Calculated properties

monoclinic (P21/c) HfO2 with Al on 6.25% of the cation sites, Gd on 6.25% of the cation sites and compensating vacancies on 3.12% of the O sites, stress-free, one quasi-random Hf28Al2Gd2O62 cell by r2SCAN+rVV10 => effective coordination number (ECN) of Al 5.1, mean bond distance of Al to its bonded neighbours 1.915 Å, effective coordination number (ECN) of Hf 6.4, mean bond distance of Hf to its bonded neighbours 2.111 Å, effective coordination number (ECN) of Gd 6.5, mean bond distance of Gd to its bonded neighbours 2.311 Å
polar orthorhombic (Pca21) ZrO2 with Al on 3.12% of the cation sites and Cl on 1.56% of the anion sites, stress-free, one quasi-random Zr31AlO63Cl cell by r2SCAN+rVV10 => effective coordination number (ECN) of Al 5.3, mean bond distance of Al to its bonded neighbours 1.924 Å, effective coordination number (ECN) of Zr 6.6, mean bond distance of Zr to its bonded neighbours 2.144 Å, effective coordination number (ECN) of O 3.3, mean bond distance of O to its bonded neighbours 2.134 Å
aluminum-doped ZrO2, antipolar orthorhombic phase (Pbca), 12.5% of cation sites doped, 3.12% of oxygen sites vacant as compensation, clamped to the polar phase's (001) plane at -2% biaxial strain, in its own lowest orientation, one quasi-random Zr28Al4O62 cell by r2SCAN+rVV10 => effective coordination number (ECN) of Al 5.0, mean bond distance of Al to its bonded neighbours 1.896 Å, effective coordination number (ECN) of Zr 6.6, mean bond distance of Zr to its bonded neighbours 2.138 Å, effective coordination number (ECN) of O 3.2, mean bond distance of O to its bonded neighbours 2.098 Å
sphalerite-type AlN with 2.08% Si occupancy of the cation sites and 2.08% C occupancy of the anion sites, stress-free, one quasi-random Al47SiCN47 cell by r2SCAN+rVV10 => effective coordination number (ECN) of Al 4.0, mean bond distance of Al to its bonded neighbours 1.892 Å, effective coordination number (ECN) of Si 4.0, mean bond distance of Si to its bonded neighbours 1.803 Å, effective coordination number (ECN) of N 4.0, mean bond distance of N to its bonded neighbours 1.890 Å
Al0.75Sc0.25N in the sodium chloride structure with Be occupying 2.08% of the cation positions and O occupying 2.08% of the anion positions, stress-free, one quasi-random Al35Sc12BeN47O cell by r2SCAN+rVV10 => effective coordination number (ECN) of Al 5.9, mean bond distance of Al to its bonded neighbours 2.053 Å, effective coordination number (ECN) of Sc 5.9, mean bond distance of Sc to its bonded neighbours 2.149 Å, effective coordination number (ECN) of Be 3.0, mean bond distance of Be to its bonded neighbours 1.731 Å
zinc blende AlN with In on 8.33% of the cation sites and Gd on 8.33% of the cation sites, stress-free, one quasi-random Al40In4Gd4N48 cell by r2SCAN+rVV10 => effective coordination number (ECN) of Al 4.0, mean bond distance of Al to its bonded neighbours 1.905 Å, effective coordination number (ECN) of Gd 4.0, mean bond distance of Gd to its bonded neighbours 2.217 Å, effective coordination number (ECN) of In 4.0, mean bond distance of In to its bonded neighbours 2.132 Å
zinc blende AlN with P on 4.17% of the anion sites, stress-free, Al48P2N46 cell by r2SCAN+rVV10 => effective coordination number (ECN) of Al 3.9, mean bond distance of Al to its bonded neighbours 1.903 Å, effective coordination number (ECN) of N 4.0, mean bond distance of N to its bonded neighbours 1.899 Å, effective coordination number (ECN) of P 4.0, mean bond distance of P to its bonded neighbours 2.197 Å
layered hexagonal (held flat) AlN with Mg on 16.7% of the cation sites and Hf on 16.7% of the cation sites, clamped to the wurtzite phase's (0001) plane at -1% biaxial strain, one quasi-random Al32Mg8Hf8N48 cell by r2SCAN+rVV10 => effective coordination number (ECN) of Al 3.4, mean bond distance of Al to its bonded neighbours 1.825 Å, effective coordination number (ECN) of Mg 3.8, mean bond distance of Mg to its bonded neighbours 1.970 Å, effective coordination number (ECN) of Hf 4.2, mean bond distance of Hf to its bonded neighbours 2.015 Å